Computed values

We ran r²SCAN+rVV10 on a C atom (bonded to 3 H and Al; one of 2 alike) of gaseous hydridodimethylaluminium (AlHMe2) (isolated molecule) and found that its length of the shortest carbon–hydrogen bond is 1.09 Å, its longest C–H bond length is 1.10 Å and its C–Al bond length is 1.95 Å.
We ran r2SCAN meta-GGA on N on O's site in amorphous In-Ga-Zn oxide (In:Ga:Zn = 10:1:1) (at an O site originally bonded to Zn at 2.03 Å, In at 2.13 Å, In at 2.16 Å, In at 2.37 Å, Fermi level at the conduction band minimum, against ½N2 and ½O2) (remark: a learned potential made the glass; not checked against measurements, and a related check on crystals missed; one site in one model) and found that its formation energy of the defect in the -1 charge state is 4.11 eV.
We ran r2SCAN meta-GGA on Si segregated at the Σ5 (310)[001] symmetric tilt grain boundary in fcc Rh (most stable site, solute coverage of 1 atom per 0.91 nm²) and found that its solute-to-nearest-Rh distance for the Si solute is 2.37 Å, its net atomic charge of the Si solute (Bader) is 0.88 e and its Voronoi volume of the Si solute is 13.3 Å³.
When the reaction CHCHC* → CHC* + CH* on Si-terminated NiSi2(111) is calculated with harmonic transition-state theory on RPBE//rev-vdW-DF2 (remark: a much lower path may exist), the log10(k<sub>1</sub>/s⁻¹), forward step, T = 200 °C is -14.9, the log10(k<sub>1</sub>/s⁻¹), forward step, T = 300 °C is -10.0, the log10(k<sub>1</sub>/s⁻¹), forward step, T = 400 °C is -6.6 and the log10 k<sub>b</sub> (s⁻¹ per site, unit coverages) at 300 °C is 2.7.
When gaseous TiEt is calculated with ωB97M-V//PBE0-D3(BJ) (remark: a ground state's spin is unsure), the energy of the doublet relative to the quartet is 17.0 kJ/mol.
When a freestanding NW (wire axis ∥ [0001], D = 0.62 nm) of hexagonal NTa [P-6m2] (8-atom Ta<sub>4</sub>N<sub>4</sub> repeat unit, axial transport at 300 K) is calculated with RPBE on rescaled r²SCAN geometries (remark: not checked against measurements; partly reconstructed from the ideal cut), the ballistic conductance G<sub>b</sub> is 2.12 G₀, the Sharvin conductance per unit cross section G<sub>Sh</sub>/A is 0.539 ×10¹⁵ S/m², the (G<sub>bal</sub>/A)/(G<sub>bal</sub>/A)_bulk is 19.3, the relative conductivity σ/σ<sub>bulk</sub> (constant-τ approximation, same τ for both) is 35.3 and the relative contribution of the higher-conductance spin channel to the ballistic conductance is 50 %.
When Ti-site co-substituted BaTiO<sub>3</sub> perovskite (1 Ga + 1 Nb, 8-f.u. cell) (Cm symmetry, lowest in energy of the configurations tested, zero-stress cell, axes a<sub>pc</sub> ≤ b<sub>pc</sub> ≤ c<sub>pc</sub>, single domain at constant strain and 0 K) is calculated with DFT (PBEsol) (remark: the same calculation in r2SCAN+rVV10 missed its lab check; the cell is polar, so this may be a frozen ferroelectric's response), the orientationally averaged static dielectric constant is 69.6, the static dielectric tensor component ε<sub>aa</sub> is 83.6, the zero-frequency dielectric constant for E ∥ b is 83.6 and the static dielectric constant along c is 41.5.
When F on O's site in amorphous InGaZnO4 of low density (5.24 g/cm³) (at an O site originally bonded to Ga at 1.82 Å, Ga at 1.89 Å, Zn at 2.03 Å, Fermi level at the conduction band minimum, against ½F2 and ½O2) is calculated with DD-PBE0 (remark: a learned potential made the glass; not checked against measurements; one site in one model; includes a lasting rearrangement of the glass), the formation energy of the defect in the -1 charge state is -0.17 eV.
We ran RPBE//rev-vdW-DF2 on the reaction Si2H6* → 2 SiH3* on Si-terminated CoSi2(111) precovered with 1.8 PF3 per nm² (surface cell area 1.12 nm²) and found that its E<sub>TS</sub> − E(separately adsorbed products) is 2.23 eV, its TS energy vs. gas-phase reactant is 1.35 eV and its coverage-induced shift of the transition-state energy from its clean-surface value, both relative to the gas phase is 0.18 eV.
When the aqueous cleavage of the Si-N bond of Si(NH2)3-NHBH2 (a cluster model of SiBN) by HF with H3O⁺ (3 further explicit waters, etchant at 1 mol/L, its parts already together, associative path) is calculated with ωB97M-V/SMD//B3LYP-D4 (remark: this method missed its lab check), the Gibbs free energy of TS4 (Si–F bond formation) relative to the separated reactants at 25 °C is -80.0 kJ/mol, the ΔG of adduct intermediate IM4 with respect to the separate reactants at 25 °C is -166.0 kJ/mol, the Gibbs energy of the fifth transition state relative to the separated reactants (Si-N breaks and 2 H transfers, 25 °C) is -47.7 kJ/mol and the Gibbs free energy of the product complex relative to the separated reactants at 25 °C is -166.9 kJ/mol.
We ran rev-vdW-DF2 on CH2C adsorbed on Ru/Si-terminated CsCl-type RuSi(110) and found that its net adsorbate charge (Bader partitioning of the electron density) is -1.05 e, its work function change upon adsorption at one adsorbate per 0.97 nm² is -0.20 eV and its highest harmonic wavenumber of the adsorbate is 3078 1/cm.
We ran optB88-vdW//rev-vdW-DF2 on cyclo[CH(SiI)CHCHCHCH]* on Si-terminated IrSi(011) (lattice axes b < a < c) (remark: the same calculation in rev-vdW-DF2 missed its lab check) and found that its energy of formation from HI(g), SiH<sub>4</sub>(g), CH<sub>4</sub>(g) and H<sub>2</sub>(g) is 2.73 eV.